DFT results

Crystal; Symmetry; System; Functional; Remark; Result; experiment
Ta₂AuZn; P4/mmm, #123; -; DFT-r2SCAN; -; "mass density 15.74 g/cm3; mean nearest-neighbour distance 2.800 Å; lattice parameter a 2.849 Å; lattice parameter c 8.112 Å; average of the 12 shortest interatomic distances from the Zn site 2.805 Å"; -
La₂Pd₂GeAs; P6̄m2, #187; -; DFT-r2SCAN; -; "phonon contribution to the basal-plane electrical resistivity at 300 K 45.29 μΩ-cm; phonon contribution to the c-axis resistivity at 300 K 540.1 μΩ-cm; λ_ep 0.842; electronic MFP λ_e (T = 300 K) 4.764 nm"; -
LaAu2ZnGa; F222; -; DFT-r2SCAN; -; D(E) averaged from about 0.4 eV below to about 0.4 eV above E_F 0.572 states/eV per atom; -
Ag₅Y; P4/mmm, #123; -; DFT-HSE06; -; lowest optical phonon frequency at Γ (imaginary shown as negative) 69.11 cm^-1; -
AuZn5; P-62m; at 5 GPa; DFT-HSE06; -; theoretical E_gap 0.00 eV; -
Ti₆Nb₂VZn₃; Cmmm, #65; under biaxial strain of +2.4% in the (001) plane; HISS; -; "D(E) averaged from about 0.4 eV below to about 0.4 eV above E_F 0.856 states/eV per atom; energy difference ΔE with respect to the unstrained lattice 8.301 meV per atom; average in-plane stress (σ_xx + σ_yy)/2 (tensile > 0) 3.382 GPa"; -
Cd₃Pt₄Hg; I4/mmm, #139; -; r2SCAN+SOC; -; D(E) averaged from about 0.2 eV below to about 0.2 eV above E_F 0.261 states/eV per atom; -
Sc₃CoNi₂; P4/mmm, #123; -; PBEsol+DMFT; -; "long-time d-shell moment in the paramagnet (maximum over sites) 0.293 μB; largest instantaneous d-shell magnetic moment 1.451 μB; mass enhancement m*/m 1.274"; -
TiNbCr4; F-43m; -; DFT-PBEsol; without LO-TO splitting; highest optical phonon frequency at Γ 427 cm^-1; -
YAgAl; P6̄2m, #189; -; SevenNet-0 (machine-learned potential); -; average volume per atom 21.5 Å³/atom; -
Ge₄F₄IBr₃; Cm, #8; -; r2SCAN+rVV10; -; "directional harmonic mean hole mass ⟨1/m_h*⟩⁻¹ 1.993 mₑ; ω_max(Γ) of the simulation cell 502.4 cm^-1"; -
MgScAgNi; F4̄3m, #216; lattice parameters set to MgScPdNi values; DFT-PBEsol; -; lowest optical phonon frequency at Γ (imaginary shown as negative) 114.9 cm^-1; -
In₄AlPAs₄; R3m, #160; -3% strain applied along the [112̄0] axis; DFT-r2SCAN; -; average volume per atom 26.4 Å³/atom; -
Li₄TiS₄; I4̄2m, #121; -; HSE06+BSE; -; "lowest direct exciton binding energy 1.529 eV; first bright exciton energy E_X 2.684 eV"; -
Nb₂TiSiC₄; P3m1, #156; -; DFT-PBEsol; without LO-TO splitting; highest optical phonon frequency at Γ 703 cm^-1; -
BaBe2As2; I4/mmm; -; DFT-PBEsol; -; lowest optical phonon frequency at Γ (imaginary shown as negative) 85.17 cm^-1; -
Lu₂S₂Te; P3̄m1, #164; -; optB88-vdW; -; theoretical direct band gap 2.195 eV; -
Ag₃BiSe₄; P4̄3m, #215; -; AM05; without LO-TO splitting; highest optical phonon frequency at Γ 175 cm^-1; -
KLiO; Cmce, #64; -; DFT-PBEsol; -; formation enthalpy -1.45 eV atom⁻¹; -
Cd₅S₂Se₂Te; I4̄m2, #119; -; DFT-r2SCAN; doubtful; directional harmonic mean hole mass ⟨1/m_h*⟩⁻¹ 0.297 mₑ; -
barium acetylide (BaC₂); C2/c, #15; -; DFT-r2SCAN; -; "lattice parameter a 7.569 Å; length of lattice vector b 4.781 Å; mass density 3.822 g/cm3; mean nearest-neighbour distance 1.824 Å; avg. distance from Ba to its 8 NNs 3.068 Å"; BaC2 (tetragonal, I4/mmm): density 3.895 g/cm³ (X-ray)
Ti₂AgCu; P4mm, #99; -; TM; -; formation enthalpy -0.07 eV atom⁻¹; -
MoAl; Cmmm, #65; -; DFT-r2SCAN; -; formation enthalpy -0.17 eV atom⁻¹; -
Sn₂Ge₃S₂Te₃; Cm, #8; -0.5% strain applied along the [100] axis; DFT-r2SCAN; -; theoretical direct band gap 0.679 eV; -